Simulation summary

When the model's 25 Ti atoms bonded to five N and one O in the electrode in a stack of a-Ta₂O₅ between two TiN(001) contacts (5.2 extra O/nm²) is calculated with PBEsol on r2SCAN geometries (remark: atoms' shifts narrowly missed their lab check; one small model of the interface), the initial-state ⟨ΔE_B⟩ of Ti 2p referenced to the mean line inside the electrode is 0.52 eV, the lowest Ti 2p binding energy shift without final-state screening, with zero at the mean line in the electrode interior is 0.33 eV and the highest initial-state Ti 2p chemical shift referenced to the mean peak position inside the electrode is 0.72 eV.
When the reaction [CHO2]* + Ru(EtCp)2 → EtCp* + [CHO2]Ru(EtCp) (Ru(EtCp)2 = bis(ethylcyclopentadienyl)ruthenium) at a full inhibitor layer of HCOOH (bound by HCOOH + OH* → CHO2* + H2O; 4.1 per nm²), less one molecule per cell, on a-SiO₂ (4.1 OH/nm²) (lateral cell area: 1.45 nm²) is calculated with HSE06-D3(BJ)//r2SCAN+rVV10 (remark: not checked against measurements; from a constrained structure, not a true saddle; one patch of a glass that a learned potential made; the constraint may raise the top; the slab has a lower form), the TS energy relative to separated reactants is 2.85 eV and the ΔE‡ (from the adsorbed state) is 3.75 eV.
We ran r2SCAN on r2SCAN+rVV10 geometries on a C atom (in CH3; bonded to 3 H, and to 3 W of the surface) of reacted SiMe3(NHSiMe3) (split into C5H16NSi2 (on W) and CH3 (on W)) on bare W(110) (coverage 0.88 per nm²) (remark: other products may be lower) and found that its ground-state Bader charge of C is -0.64 e, its net Bader charge of the core-ionized carbon atom, core-hole charge included is -1.31 e and its core-hole-induced increase in the adsorbate's Bader electron count (overestimates CT) is 0.65.
We ran PBE0-D3(BJ) on the gas-phase reaction AlH3(NH3) → AlH3 + NH3 and found that its r(Al-N), leaving ligand, reactant geometry is 2.060 Å, its overall Wiberg-Mayer bond order between the leaving ligand and the rest of the complex is 0.43, its relaxed force constant of the breaking bond is 110 N/m, its q_Bader(leaving ligand) in the reactant is 0.02 e and its electronic dissociation energy to frozen fragments is 144 kJ mol⁻¹.